Computed values

| Crystal | Symmetry | Theory | Atomic volume [Å^3/atom] |
|---|---|---|---|
| hexagonal As6 O25 Sr10 | P-6, No. 174 | HSE06 | 16 |